Crystal; Space group; experiment; Theory; Rigidity modulus [GPa]; E-modulus [GPa]; Poisson's ratio (μ); Theoretical density [g/cm3]; Hydrostatic bulk modulus [GPa]; Universal elastic anisotropy index
antifluorite potassium telluride; -; density 2.52 g/cm³ (fluorite, pycnometric); r2SCAN+rVV10; 7.0; 18.1; 0.30; 2.55; 15.1; 0.01
C12H10Br4Hg2N4; P-1; -; r2SCAN+rVV10; 5.3; 14.1; 0.32; 3.56; 11.0; 5.3
B2 MgTl; #221; -; r²SCAN; 5.0; 14.5; 0.44; 7.93; 40.7; 0.52
tetragonal La2Rh4Ge3P; #115; -; r²SCAN; 56.2; 149; 0.33; 8.52; 142; 0.09
SrLaPt2; P21/m; -; r²SCAN; 26.1; 69.5; 0.33; 9.87; 69.4; 0.44
BaV(BO3)2; R-3; -; r2SCAN+U; 46.8; 123; 0.31; 4.30; 85.3; 4.6
tetragonal CoIr4Ga3; #139; -; r²SCAN; 105; 277; 0.32; 15.9; 250; 0.15
triclinic C14H24AuKN2O6S2; #2; -; r2SCAN+rVV10; 4.9; 13.0; 0.32; 2.01; 12.0; 1.1
monoclinic lithium iron silicate; #14; -; r2SCAN+U; 46.1; 119; 0.29; 3.22; 89.1; 0.43
orthorhombic Cs2MnS2; #72; -; r2SCAN+rVV10; 6.4; 17.7; 0.38; 4.01; 25.2; 12
Sc3CuAu2; P4/mmm; -; r²SCAN; 43.8; 116; 0.32; 8.82; 109; 0.43
triclinic C20H32CdN4O6S2; #2; -; r2SCAN+rVV10; 7.3; 19.1; 0.30; 1.78; 15.1; 2.7
trigonal Zr2O; #162; -; r²SCAN; 95.1; 240; 0.26; 6.91; 170; 0.26
Ba2HfS4; P21/m; -; r2SCAN+rVV10; 10.5; 28.4; 0.35; 4.64; 30.7; 10
monoclinic C6H9NO5S; #4; -; r2SCAN+rVV10; 8.6; 22.9; 0.33; 1.74; 19.7; 1.8
orthorhombic CaNiSnO(PO4)2; #62; -; r2SCAN+U; 42.0; 107; 0.27; 3.99; 63.4; 1.6
orthorhombic Sc3Co2Ge7; #65; -; r²SCAN; 37.7; 101; 0.35; 6.31; 109; 0.53
tetragonal CaMg4Ge3; #123; -; r²SCAN; 35.4; 87.4; 0.23; 3.37; 54.8; 0.27
cubic Li2AgIn; #216; -; r²SCAN; 20.9; 54.8; 0.31; 5.61; 48.6; 3.9
cubic Ni3ZnGa3; #230; density 8.01 g/cm³ (Ga4Ni3 type, X-ray diffraction); r²SCAN; 75.6; 195; 0.29; 8.25; 152; 0.23
triclinic CaUO2(SeO3)2; #2; -; r²SCAN; 22.1; 55.7; 0.26; 5.08; 34.9; 2.5
hexagonal TaFeGe; #189; -; r²SCAN; 93.2; 240; 0.29; 11.9; 190; 0.75
monoclinic C13H15O4P; #4; -; r2SCAN+rVV10; 5.9; 15.6; 0.33; 1.49; 13.5; 1.8
tetragonal ordered CoGa0.5Al0.5; #123; -; r²SCAN; 108; 271; 0.25; 7.75; 183; 0.79